Calculated properties

With HSE06, we obtain for Hf-site Zr in cubic Hf-V-Co compound HfVCo<sub>4</sub> (F-43m, no. 216) (1 in 4) (remark: doubtful) a net spin magnetic moment per cell of 27.98 μ_B. Calculations on ZrNi4Ga (F-43m) with r²SCAN yield a lattice parameter a of 6.731 angstrom. Calculations on cubic magnesium gallium oxide MgGa<sub>5</sub>O<sub>8</sub> (F-43m, no. 216) with r2SCAN+D3(BJ) (remark: doubtful: it includes the strain energy of another functional's geometry) yield an E<sub>f</sub> of -2.15 eV atom⁻¹. Calculations on the (001) orthorhombic Mg-Ti-Ir compound Mg<sub>5</sub>TiIr<sub>6</sub> surface (Immm, no. 71) (13.0 Å film) with HSE06 (remark: doubtful: it includes the strain energy of another functional's geometry) yield a surface energy σ of 1.84 J m-2. Calculations on a neutral Sn-on-Zn antisite in Rh2ZnSn4 (R-3m) (28-atom cell, from the pure elements) with HSE06 (remark: doubtful: it includes the strain energy of another functional's geometry) yield a formation energy E<sub>f</sub> of 0.11 eV. With TM, we obtain for HfVZrCrN4 (Pmm2) a magnetic moment per atom of 0.50 μ_B/atom. With PBEsol, we obtain for Ta substituting for Hf (site 2 of 4) in Hf9TiIn2 (P4/mmm) (1 in 18) a ΔE<sub>sub</sub> of 0.52 eV. Calculations on MgCd3STe3 (R3m) with PET-OMat-S (machine-learned potential) yield a minimum optical phonon frequency ω<sub>min</sub> at the Γ point (imaginary modes negative) of 23.21 cm⁻¹. Calculations on the (110) tetragonal Fe-Pd-Cu compound FePd<sub>2</sub>Cu surface (P4/mmm, no. 123) (3.8 Å film) with r²SCAN yield a DOS near E<sub>F</sub> (about ±0.2 eV) of 0.649 states/eV per atom, an electron spin polarization in an energy window around E<sub>F</sub> of -56.88 % and a maximum spin magnetic moment on a single atom of 3.473 μ_B. Calculations on the neutral Sc vacancy (5-fold site) in rhombohedral Sc<sub>8</sub>As<sub>3</sub>PTe<sub>3</sub> (R-3m, no. 166) (30-atom cell) with PBEsol (remark: doubtful: the average over energy may be far from the value at the Fermi level itself, and can even change the other way) yield a DOS near E<sub>F</sub> (about ±0.4 eV) of 0.546 states/eV per atom. Calculations on orthorhombic Ag-Au-Cu-Ga compound AgAu<sub>3</sub>Cu<sub>2</sub>Ga<sub>4</sub> (Amm2, no. 38) with LDA yield a calculated energy gap of 0.00 eV. Calculations on a neutral Br self-interstitial in tetragonal MoOBr<sub>4</sub> (I4, no. 79) (30-atom cell) with mBEEF yield a net spin magnetic moment per cell of 1.001 μ_B and a maximum spin magnetic moment on a single atom of 0.519 μ_B.